First-principles data

Compound, Space group, Functional, Computed band gap [eV]
SrCa5Se6, "C2/m, monoclinic", HSE12, 3.35